compound	case	functional	remark	¹¹⁹Sn isotropic hyperfine parameter [MHz]	¹¹⁹Sn dipolar hyperfine coupling T (A∥ = a_iso + 2T) [MHz]
rutile stannic oxide	magnesium at the tin position, charge +1, spin 3/2, about Cs symmetry, nucleus: Sn with 6 O at 2.02 to 2.08 Å, 3.61 Å from the atom with the most spin, mean of 2 alike	DD-PBE0 on HSE06 geometries	a lower, rearranged state exists; the ground state is unsure; the isotropic part lacks core polarization	7.26	-0.44